First-principles data

## zinc-blende boron nitride, interstitial B (B_i), spin magnetic moments of 0 and 1 μB in charge states +3 and +2, respectively
hybrid DFT (HSE06) results
remark: one charge is never the lowest (negative U); one vibration describes it poorly; from an extrapolated curve; such values missed their lab check
dimensionless Huang–Rhys coupling constant S for the defect relaxing in charge state +2 from its charge +3 geometry: 32

## gallium mononitride, Sn–H complex (Sn_Ga–H_i), total spin moment of 0 μB in the +2 charge state and 1 μB in the +1 charge state, with a metastable structure in the +2 charge state
hybrid DFT (HSE06) results
remark: one charge is never the lowest (negative U); the pair isn't bound at some charges; one vibration describes it poorly; from an extrapolated curve; such values missed their lab check
dimensionless Huang–Rhys coupling constant S for the defect relaxing in charge state +1 from its charge +2 geometry: 37

## magnesium monoxide, H interstitial (H_i), spin magnetic moments of 0 and 1 μB in charge states +1 and 0, respectively
DFT (r2SCAN) results
remark: one charge is never the lowest (negative U); one vibration describes it poorly; from an extrapolated curve; such values missed their lab check
dimensionless Huang–Rhys coupling constant S for the defect relaxing in charge state 0 from its charge +1 geometry: 37

## wurtzite AlN (P63mc), Os on Al's site, net spin 2 μB at charge -1 and 3 μB at charge -2
hybrid DFT (HSE06) results
remark: a lower electronic state was found; one vibration describes it poorly; such values missed their lab check
dimensionless Huang–Rhys coupling constant S for the defect relaxing in charge state -1 from its charge -2 geometry: 65
effective mode energy in charge state -1, one-dimensional -1/-2 configuration coordinate: 13 meV
dimensionless Huang–Rhys coupling constant S for the defect relaxing in charge state -2 from its charge -1 geometry: 76
effective mode energy in charge state -2, one-dimensional -1/-2 configuration coordinate: 15 meV

## beta-trisilicon tetranitride, Ti–H complex (Ti_Si–H_i), total spin moment of 1 μB in the 0 charge state and 0 μB in the -1 charge state, with a metastable structure in the 0 charge state
DD-r²SCAN results
remark: a lower electronic state was found; one vibration describes it poorly; such values missed their lab check
dimensionless Huang–Rhys coupling constant S for the defect relaxing in charge state 0 from its charge -1 geometry: 13
effective mode energy in charge state 0, one-dimensional 0/-1 configuration coordinate: 154 meV
dimensionless Huang–Rhys coupling constant S for the defect relaxing in charge state -1 from its charge 0 geometry: 53
effective mode energy in charge state -1, one-dimensional 0/-1 configuration coordinate: 77 meV

## bixbyite diindium trioxide (Ia-3, no. 206), N interstitial (N_i), spin magnetic moments of 1 and 2 μB in charge states +2 and +1, respectively
HISS results
remark: one vibration describes it poorly; from an extrapolated curve; such values missed their lab check
dimensionless Huang–Rhys coupling constant S for the defect relaxing in charge state +1 from its charge +2 geometry: 66

## zinc monoxide, Cu–vacancy complex (CuZn–VO), spin magnetic moments of 0 and 1 μB in charge states +1 and 0, respectively
DFT (r2SCAN) results
remark: one charge is never the lowest (negative U); one vibration describes it poorly; such values missed their lab check
dimensionless Huang–Rhys coupling constant S for the defect relaxing in charge state +1 from its charge 0 geometry: 98
effective mode energy in charge state +1, one-dimensional +1/0 configuration coordinate: 11 meV
effective mode energy in charge state 0, one-dimensional +1/0 configuration coordinate: 16 meV

## gallium monoarsenide, B–vacancy complex (BGa–VAs), total spin moment of 1 μB in the 0 charge state and 0 μB in the -1 charge state, with a metastable structure in the 0 charge state
HISS results
remark: the same atoms are lower as another defect; a lower electronic state was found; the pair isn't bound at some charges; one vibration describes it poorly; such values missed their lab check
dimensionless Huang–Rhys coupling constant S for the defect relaxing in charge state 0 from its charge -1 geometry: 52
effective mode energy in charge state 0, one-dimensional 0/-1 configuration coordinate: 10 meV
dimensionless Huang–Rhys coupling constant S for the defect relaxing in charge state -1 from its charge 0 geometry: 39
effective mode energy in charge state -1, one-dimensional 0/-1 configuration coordinate: 14 meV
luminescence band width at 0 K for capture of a hole by the defect with charge -1: 0.13 eV

## α-Al2O3 (R-3c), Si on Al's site, net spin 1 μB at charge -2 and 0 μB at charge -3
HISS results
remark: one vibration describes it poorly; such values missed their lab check
dimensionless Huang–Rhys coupling constant S for the defect relaxing in charge state -2 from its charge -3 geometry: 59
effective mode energy in charge state -2, one-dimensional -2/-3 configuration coordinate: 43 meV
dimensionless Huang–Rhys coupling constant S for the defect relaxing in charge state -3 from its charge -2 geometry: 44
effective mode energy in charge state -3, one-dimensional -2/-3 configuration coordinate: 39 meV
luminescence band width at 0 K for capture of a hole by the defect with charge -3: 0.60 eV

## baddeleyite (zirconium(IV) oxide), N interstitial (N_i), spin magnetic moments of 0 and 1 μB in charge states -1 and -2, respectively
hybrid DFT (HSE06) results
remark: a lower electronic state was found; one charge is never the lowest (negative U); one vibration describes it poorly; such values missed their lab check
dimensionless Huang–Rhys coupling constant S for the defect relaxing in charge state -1 from its charge -2 geometry: 74
effective mode energy in charge state -1, one-dimensional -1/-2 configuration coordinate: 43 meV
effective mode energy in charge state -2, one-dimensional -1/-2 configuration coordinate: 32 meV

## 4H-carborundum (P6_3mc, no. 186), O–H complex (O_C–H_i), at the h site of C, total magnetic moment 0 μ_B for q = +3 and 1 μ_B for q = +2
DD-r²SCAN results
remark: one charge is never the lowest (negative U); the pair isn't bound at some charges; one vibration describes it poorly; such values missed their lab check
dimensionless Huang–Rhys coupling constant S for the defect relaxing in charge state +3 from its charge +2 geometry: 17
effective mode energy in charge state +3, one-dimensional +3/+2 configuration coordinate: 53 meV
dimensionless Huang–Rhys coupling constant S for the defect relaxing in charge state +2 from its charge +3 geometry: 16
effective mode energy in charge state +2, one-dimensional +3/+2 configuration coordinate: 50 meV
luminescence band width at 0 K for capture of a hole by the defect with charge +2: 0.34 eV

## HfO2 (Pca21), N on O's site, on the O site with 3 Hf neighbours at a mean 2.10 Å, net spin 0 μB at charge +3 and 1 μB at charge +2
DD-r²SCAN results
remark: it has rearranged away from the named sites; a lower electronic state was found; one vibration describes it poorly; such values missed their lab check
dimensionless Huang–Rhys coupling constant S for the defect relaxing in charge state +3 from its charge +2 geometry: 33
effective mode energy in charge state +3, one-dimensional +3/+2 configuration coordinate: 71 meV
dimensionless Huang–Rhys coupling constant S for the defect relaxing in charge state +2 from its charge +3 geometry: 110
effective mode energy in charge state +2, one-dimensional +3/+2 configuration coordinate: 35 meV

## germanium, C–P complex (CGe–PGe), spin magnetic moments of 0 and 1 μB in charge states +1 and 0, respectively
DFT (r2SCAN) results
remark: a lower electronic state was found; the pair isn't bound at some charges; one vibration describes it poorly; from an extrapolated curve; such values missed their lab check
dimensionless Huang–Rhys coupling constant S for the defect relaxing in charge state 0 from its charge +1 geometry: 32

## alpha-quartz germanium(IV) oxide, Ge-site B (BGe), spin magnetic moments of 1 and 0 μB in charge states 0 and -1, respectively
DFT (r2SCAN) results
remark: one vibration describes it poorly; such values missed their lab check
dimensionless Huang–Rhys coupling constant S for the defect relaxing in charge state 0 from its charge -1 geometry: 19
effective mode energy in charge state 0, one-dimensional 0/-1 configuration coordinate: 21 meV
dimensionless Huang–Rhys coupling constant S for the defect relaxing in charge state -1 from its charge 0 geometry: 38
effective mode energy in charge state -1, one-dimensional 0/-1 configuration coordinate: 53 meV
spectral width of the emission at T = 0 K (e⁻ capture, initial q = 0): 0.45 eV

## sinoite (disilicon dinitride oxide), O-site F (FO), total spin moment of 1 μB in the 0 charge state and 0 μB in the -1 charge state, with a metastable structure in the 0 charge state
hybrid DFT (HSE06) results
remark: one charge is never the lowest (negative U); it has rearranged away from the named sites; one vibration describes it poorly; such values missed their lab check
dimensionless Huang–Rhys coupling constant S for the defect relaxing in charge state 0 from its charge -1 geometry: 85
effective mode energy in charge state 0, one-dimensional 0/-1 configuration coordinate: 22 meV
dimensionless Huang–Rhys coupling constant S for the defect relaxing in charge state -1 from its charge 0 geometry: 77
effective mode energy in charge state -1, one-dimensional 0/-1 configuration coordinate: 40 meV
luminescence band width at 0 K for capture of a hole by the defect with charge -1: 0.57 eV

## beta-gallium sesquioxide, Zr–vacancy complex (ZrGa–VGa), first Ga site 4-coordinate by O, mean 1.84 Å, second Ga site 4-coordinate by O, mean 1.84 Å, spin-only moments 2 μB (charge +2) and 1 μB (charge +1)
hybrid DFT (HSE06) results
remark: the same atoms are lower as another defect; one charge is never the lowest (negative U); the pair isn't bound at some charges; one vibration describes it poorly; such values missed their lab check
dimensionless Huang–Rhys coupling constant S for the defect relaxing in charge state +2 from its charge +1 geometry: 61
effective mode energy in charge state +2, one-dimensional +2/+1 configuration coordinate: 20 meV
dimensionless Huang–Rhys coupling constant S for the defect relaxing in charge state +1 from its charge +2 geometry: 80
effective mode energy in charge state +1, one-dimensional +2/+1 configuration coordinate: 30 meV